Formula	Symmetry	Case	Theory	Remark	Result	lab value
MgVS$_{2}$	R$\bar{3}$m	temperature: 300, grain: 20	r2SCAN+rVV10	without scattering by spins	largest principal value of the r2SCAN BTE lattice thermal conductivity tensor at room temperature 12.43 W/m·K; direction-averaged phonon thermal conductivity of the isotopically pure crystal at room temperature from the Boltzmann transport equation with r2SCAN 12.69 W/m·K; κ$_{L}$ along a at room temperature (BTE, r2SCAN) 12.43 W/m·K; κ$_{ph}$(300 K) parallel to b from the Peierls–Boltzmann equation at the r²SCAN level 12.43 W/m·K; κ$_{L}$ along c at room temperature (r2SCAN-BTE) 12.27 W/m·K	-
wurtzite AlN	P63mc	temperature: 300	DFT-r2SCAN	-	largest principal value of the r2SCAN BTE lattice thermal conductivity tensor at room temperature 349.44 W/m·K; direction-averaged phonon thermal conductivity of the isotopically pure crystal at room temperature from the Boltzmann transport equation with r2SCAN 337.16 W/m·K; 4-phonon to total scattering rate ratio for heat-carrying modes (phonon BTE, r2SCAN, 300 K) 2.0 %; phonon mean free path at which the normalized cumulative κ$_{L}$ reaches 0.5 (BTE with r2SCAN, T = 300 K) 274.1 nm; κ$_{L}$ along a at room temperature (BTE, r2SCAN) 349.44 W/m·K; κ$_{ph}$(300 K) parallel to b from the Peierls–Boltzmann equation at the r²SCAN level 349.44 W/m·K	thermal conductivity 285 W/(m K) (300 K)
Cu$_{3}$TaTe$_{2}$Se$_{2}$	Cmm2	temperature: 300	DFT-r2SCAN	-	largest principal value of the r2SCAN BTE lattice thermal conductivity tensor at room temperature 4.39 W/m·K; direction-averaged phonon thermal conductivity of the isotopically pure crystal at room temperature from the Boltzmann transport equation with r2SCAN 4.24 W/m·K; 4-phonon to total scattering rate ratio for heat-carrying modes (phonon BTE, r2SCAN, 300 K) 6.7 %; phonon mean free path at which the normalized cumulative κ$_{L}$ reaches 0.5 (BTE with r2SCAN, T = 300 K) 86.6 nm; κ$_{L}$ along a at room temperature (BTE, r2SCAN) 4.20 W/m·K; κ$_{ph}$(300 K) parallel to b from the Peierls–Boltzmann equation at the r²SCAN level 4.39 W/m·K	-
Mg$_{2}$GeO$_{4}$	Fd$\bar{3}$m	temperature: 300	DFT-r2SCAN	-	largest principal value of the r2SCAN BTE lattice thermal conductivity tensor at room temperature 34.17 W/m·K; direction-averaged phonon thermal conductivity of the isotopically pure crystal at room temperature from the Boltzmann transport equation with r2SCAN 35.75 W/m·K; 4-phonon to total scattering rate ratio for heat-carrying modes (phonon BTE, r2SCAN, 300 K) 2.0 %; phonon mean free path at which the normalized cumulative κ$_{L}$ reaches 0.5 (BTE with r2SCAN, T = 300 K) 116.3 nm; κ$_{L}$ along a at room temperature (BTE, r2SCAN) 34.17 W/m·K; κ$_{ph}$(300 K) parallel to b from the Peierls–Boltzmann equation at the r²SCAN level 34.17 W/m·K	-
CaAl9Bi2Sb7Te	R3m	temperature: 300	DFT-r2SCAN	-	largest principal value of the r2SCAN BTE lattice thermal conductivity tensor at room temperature 17.01 W/m·K; direction-averaged phonon thermal conductivity of the isotopically pure crystal at room temperature from the Boltzmann transport equation with r2SCAN 13.23 W/m·K; 4-phonon to total scattering rate ratio for heat-carrying modes (phonon BTE, r2SCAN, 300 K) 25.0 %; phonon mean free path at which the normalized cumulative κ$_{L}$ reaches 0.5 (BTE with r2SCAN, T = 300 K) 80.3 nm; κ$_{L}$ along a at room temperature (BTE, r2SCAN) 17.01 W/m·K; κ$_{ph}$(300 K) parallel to b from the Peierls–Boltzmann equation at the r²SCAN level 17.01 W/m·K	-
LiLuZnP$_{2}$	P3m1	temperature: 300	DFT-r2SCAN	-	largest principal value of the r2SCAN BTE lattice thermal conductivity tensor at room temperature 7.13 W/m·K; direction-averaged phonon thermal conductivity of the isotopically pure crystal at room temperature from the Boltzmann transport equation with r2SCAN 6.95 W/m·K; 4-phonon to total scattering rate ratio for heat-carrying modes (phonon BTE, r2SCAN, 300 K) 6.1 %; phonon mean free path at which the normalized cumulative κ$_{L}$ reaches 0.5 (BTE with r2SCAN, T = 300 K) 94.4 nm; κ$_{L}$ along a at room temperature (BTE, r2SCAN) 7.13 W/m·K; κ$_{ph}$(300 K) parallel to b from the Peierls–Boltzmann equation at the r²SCAN level 7.13 W/m·K	-
chalcopyrite ZnSiSb$_{2}$	-	temperature: 300	DFT-r2SCAN	-	largest principal value of the r2SCAN BTE lattice thermal conductivity tensor at room temperature 20.89 W/m·K; direction-averaged phonon thermal conductivity of the isotopically pure crystal at room temperature from the Boltzmann transport equation with r2SCAN 21.08 W/m·K; 4-phonon to total scattering rate ratio for heat-carrying modes (phonon BTE, r2SCAN, 300 K) 13.5 %; phonon mean free path at which the normalized cumulative κ$_{L}$ reaches 0.5 (BTE with r2SCAN, T = 300 K) 403.6 nm; κ$_{L}$ along a at room temperature (BTE, r2SCAN) 20.89 W/m·K; κ$_{ph}$(300 K) parallel to b from the Peierls–Boltzmann equation at the r²SCAN level 20.89 W/m·K	-
La$_{2}$GaAlO$_{6}$	R$\bar{3}$	temperature: 300	DFT-r2SCAN	-	largest principal value of the r2SCAN BTE lattice thermal conductivity tensor at room temperature 5.62 W/m·K; direction-averaged phonon thermal conductivity of the isotopically pure crystal at room temperature from the Boltzmann transport equation with r2SCAN 4.84 W/m·K; 4-phonon to total scattering rate ratio for heat-carrying modes (phonon BTE, r2SCAN, 300 K) 13.0 %; phonon mean free path at which the normalized cumulative κ$_{L}$ reaches 0.5 (BTE with r2SCAN, T = 300 K) 5.6 nm; κ$_{L}$ along a at room temperature (BTE, r2SCAN) 4.44 W/m·K; κ$_{ph}$(300 K) parallel to b from the Peierls–Boltzmann equation at the r²SCAN level 4.44 W/m·K	-
Mn2Mo3O8	P63mc	temperature: 300	DFT-r2SCAN	without scattering by spins	largest principal value of the r2SCAN BTE lattice thermal conductivity tensor at room temperature 12.08 W/m·K; direction-averaged phonon thermal conductivity of the isotopically pure crystal at room temperature from the Boltzmann transport equation with r2SCAN 10.28 W/m·K; κ$_{L}$ along a at room temperature (BTE, r2SCAN) 12.08 W/m·K; κ$_{ph}$(300 K) parallel to b from the Peierls–Boltzmann equation at the r²SCAN level 12.08 W/m·K; κ$_{L}$ along c at room temperature (r2SCAN-BTE) 6.29 W/m·K	-
K$_{3}$InSb$_{2}$	Ibam	temperature: 300	r2SCAN+rVV10	-	largest principal value of the r2SCAN BTE lattice thermal conductivity tensor at room temperature 0.72 W/m·K; direction-averaged phonon thermal conductivity of the isotopically pure crystal at room temperature from the Boltzmann transport equation with r2SCAN 0.64 W/m·K; 4-phonon to total scattering rate ratio for heat-carrying modes (phonon BTE, r2SCAN, 300 K) 13.0 %; phonon mean free path at which the normalized cumulative κ$_{L}$ reaches 0.5 (BTE with r2SCAN, T = 300 K) 9.0 nm; κ$_{L}$ along a at room temperature (BTE, r2SCAN) 0.69 W/m·K; κ$_{ph}$(300 K) parallel to b from the Peierls–Boltzmann equation at the r²SCAN level 0.50 W/m·K	-
MgZnSe$_{2}$	P$\bar{4}$m2	-	r2SCAN+rVV10	-	largest principal value of the r2SCAN BTE lattice thermal conductivity tensor at room temperature 15.88 W/m·K	-
PtSiS	Pbca	-	r2SCAN+rVV10	-	largest principal value of the r2SCAN BTE lattice thermal conductivity tensor at room temperature 33.64 W/m·K	-
PbSn$_{2}$GeTe$_{4}$	Cm	temperature: 300	r2SCAN+rVV10	-	largest principal value of the r2SCAN BTE lattice thermal conductivity tensor at room temperature 1.19 W/m·K; direction-averaged phonon thermal conductivity of the isotopically pure crystal at room temperature from the Boltzmann transport equation with r2SCAN 1.00 W/m·K; 4-phonon to total scattering rate ratio for heat-carrying modes (phonon BTE, r2SCAN, 300 K) 13.3 %; phonon mean free path at which the normalized cumulative κ$_{L}$ reaches 0.5 (BTE with r2SCAN, T = 300 K) 8.2 nm; κ$_{L}$ along a at room temperature (BTE, r2SCAN) 0.79 W/m·K; κ$_{ph}$(300 K) parallel to b from the Peierls–Boltzmann equation at the r²SCAN level 1.19 W/m·K	-
Ag$_{3}$B$_{5}$O$_{9}$	P2$_{1}$2$_{1}$2$_{1}$	temperature: 300	DFT-r2SCAN	-	largest principal value of the r2SCAN BTE lattice thermal conductivity tensor at room temperature 1.38 W/m·K; direction-averaged phonon thermal conductivity of the isotopically pure crystal at room temperature from the Boltzmann transport equation with r2SCAN 1.16 W/m·K; 4-phonon to total scattering rate ratio for heat-carrying modes (phonon BTE, r2SCAN, 300 K) 10.6 %; phonon mean free path at which the normalized cumulative κ$_{L}$ reaches 0.5 (BTE with r2SCAN, T = 300 K) 1.1 nm; κ$_{L}$ along a at room temperature (BTE, r2SCAN) 1.38 W/m·K; κ$_{ph}$(300 K) parallel to b from the Peierls–Boltzmann equation at the r²SCAN level 0.78 W/m·K	-
MgZn$_{3}$O$_{4}$	Pm$\bar{3}$m	temperature: 300	DFT-r2SCAN	-	largest principal value of the r2SCAN BTE lattice thermal conductivity tensor at room temperature 13.03 W/m·K; direction-averaged phonon thermal conductivity of the isotopically pure crystal at room temperature from the Boltzmann transport equation with r2SCAN 13.20 W/m·K; 4-phonon to total scattering rate ratio for heat-carrying modes (phonon BTE, r2SCAN, 300 K) 13.0 %; phonon mean free path at which the normalized cumulative κ$_{L}$ reaches 0.5 (BTE with r2SCAN, T = 300 K) 203.0 nm; κ$_{L}$ along a at room temperature (BTE, r2SCAN) 13.03 W/m·K; κ$_{ph}$(300 K) parallel to b from the Peierls–Boltzmann equation at the r²SCAN level 13.03 W/m·K	-
GaAl$_{3}$N$_{4}$	R3m	temperature: 300, grain: 20	DFT-r2SCAN	-	largest principal value of the r2SCAN BTE lattice thermal conductivity tensor at room temperature 168.14 W/m·K; direction-averaged phonon thermal conductivity of the isotopically pure crystal at room temperature from the Boltzmann transport equation with r2SCAN 143.07 W/m·K; 4-phonon to total scattering rate ratio for heat-carrying modes (phonon BTE, r2SCAN, 300 K) 1.9 %; phonon mean free path at which the normalized cumulative κ$_{L}$ reaches 0.5 (BTE with r2SCAN, T = 300 K) 153.4 nm; κ$_{L}$ along a at room temperature (BTE, r2SCAN) 168.14 W/m·K; κ$_{ph}$(300 K) parallel to b from the Peierls–Boltzmann equation at the r²SCAN level 168.14 W/m·K	-
X1-Lu$_{2}$SiO$_{5}$	-	-	DFT-r2SCAN	-	largest principal value of the r2SCAN BTE lattice thermal conductivity tensor at room temperature 4.70 W/m·K	-
ZnAl$_{2}$SiAs$_{4}$	I$\bar{4}$2m	temperature: 300, grain: 20	DFT-r2SCAN	-	largest principal value of the r2SCAN BTE lattice thermal conductivity tensor at room temperature 30.71 W/m·K; direction-averaged phonon thermal conductivity of the isotopically pure crystal at room temperature from the Boltzmann transport equation with r2SCAN 31.82 W/m·K; 4-phonon to total scattering rate ratio for heat-carrying modes (phonon BTE, r2SCAN, 300 K) 10.2 %; phonon mean free path at which the normalized cumulative κ$_{L}$ reaches 0.5 (BTE with r2SCAN, T = 300 K) 363.3 nm; κ$_{L}$ along a at room temperature (BTE, r2SCAN) 30.63 W/m·K; κ$_{ph}$(300 K) parallel to b from the Peierls–Boltzmann equation at the r²SCAN level 30.63 W/m·K	-
Lu$_{3}$YC$_{3}$	R3c	temperature: 300	DFT-r2SCAN	-	largest principal value of the r2SCAN BTE lattice thermal conductivity tensor at room temperature 5.05 W/m·K; direction-averaged phonon thermal conductivity of the isotopically pure crystal at room temperature from the Boltzmann transport equation with r2SCAN 4.36 W/m·K; 4-phonon to total scattering rate ratio for heat-carrying modes (phonon BTE, r2SCAN, 300 K) 16.5 %; phonon mean free path at which the normalized cumulative κ$_{L}$ reaches 0.5 (BTE with r2SCAN, T = 300 K) 10.8 nm; κ$_{L}$ along a at room temperature (BTE, r2SCAN) 4.02 W/m·K; κ$_{ph}$(300 K) parallel to b from the Peierls–Boltzmann equation at the r²SCAN level 4.02 W/m·K	-
rock-salt MgSe	Fm-3m	temperature: 300	DFT-r2SCAN	-	largest principal value of the r2SCAN BTE lattice thermal conductivity tensor at room temperature 10.78 W/m·K; direction-averaged phonon thermal conductivity of the isotopically pure crystal at room temperature from the Boltzmann transport equation with r2SCAN 11.15 W/m·K; 4-phonon to total scattering rate ratio for heat-carrying modes (phonon BTE, r2SCAN, 300 K) 20.1 %; phonon mean free path at which the normalized cumulative κ$_{L}$ reaches 0.5 (BTE with r2SCAN, T = 300 K) 89.4 nm; κ$_{L}$ along a at room temperature (BTE, r2SCAN) 10.78 W/m·K; κ$_{ph}$(300 K) parallel to b from the Peierls–Boltzmann equation at the r²SCAN level 10.78 W/m·K	-
Cs$_{4}$Hg$_{3}$ZnGa$_{4}$Te$_{12}$	C2/c	temperature: 300	r2SCAN+rVV10	-	largest principal value of the r2SCAN BTE lattice thermal conductivity tensor at room temperature 0.43 W/m·K; direction-averaged phonon thermal conductivity of the isotopically pure crystal at room temperature from the Boltzmann transport equation with r2SCAN 0.35 W/m·K; 4-phonon to total scattering rate ratio for heat-carrying modes (phonon BTE, r2SCAN, 300 K) 18.5 %; phonon mean free path at which the normalized cumulative κ$_{L}$ reaches 0.5 (BTE with r2SCAN, T = 300 K) 14.3 nm; κ$_{L}$ along a at room temperature (BTE, r2SCAN) 0.43 W/m·K; κ$_{ph}$(300 K) parallel to b from the Peierls–Boltzmann equation at the r²SCAN level 0.38 W/m·K	-
MgGa$_{2}$GeN$_{4}$	I$\bar{4}$2m	temperature: 300	DFT-r2SCAN	-	largest principal value of the r2SCAN BTE lattice thermal conductivity tensor at room temperature 91.74 W/m·K; direction-averaged phonon thermal conductivity of the isotopically pure crystal at room temperature from the Boltzmann transport equation with r2SCAN 99.40 W/m·K; 4-phonon to total scattering rate ratio for heat-carrying modes (phonon BTE, r2SCAN, 300 K) 2.3 %; phonon mean free path at which the normalized cumulative κ$_{L}$ reaches 0.5 (BTE with r2SCAN, T = 300 K) 323.9 nm; κ$_{L}$ along a at room temperature (BTE, r2SCAN) 91.16 W/m·K; κ$_{ph}$(300 K) parallel to b from the Peierls–Boltzmann equation at the r²SCAN level 91.16 W/m·K	-
Cs$_{2}$HgZn$_{2}$GeTe$_{6}$	C2/c	temperature: 300	DFT-r2SCAN	-	largest principal value of the r2SCAN BTE lattice thermal conductivity tensor at room temperature 0.38 W/m·K; direction-averaged phonon thermal conductivity of the isotopically pure crystal at room temperature from the Boltzmann transport equation with r2SCAN 0.32 W/m·K; 4-phonon to total scattering rate ratio for heat-carrying modes (phonon BTE, r2SCAN, 300 K) 18.9 %; phonon mean free path at which the normalized cumulative κ$_{L}$ reaches 0.5 (BTE with r2SCAN, T = 300 K) 20.0 nm; κ$_{L}$ along a at room temperature (BTE, r2SCAN) 0.38 W/m·K; κ$_{ph}$(300 K) parallel to b from the Peierls–Boltzmann equation at the r²SCAN level 0.36 W/m·K	-
Ge$_{2}$SeS	Pmc2$_{1}$	temperature: 300	r2SCAN+rVV10	-	largest principal value of the r2SCAN BTE lattice thermal conductivity tensor at room temperature 9.53 W/m·K; direction-averaged phonon thermal conductivity of the isotopically pure crystal at room temperature from the Boltzmann transport equation with r2SCAN 5.06 W/m·K; 4-phonon to total scattering rate ratio for heat-carrying modes (phonon BTE, r2SCAN, 300 K) 10.2 %; phonon mean free path at which the normalized cumulative κ$_{L}$ reaches 0.5 (BTE with r2SCAN, T = 300 K) 28.1 nm; κ$_{L}$ along a at room temperature (BTE, r2SCAN) 9.53 W/m·K; κ$_{ph}$(300 K) parallel to b from the Peierls–Boltzmann equation at the r²SCAN level 3.39 W/m·K	-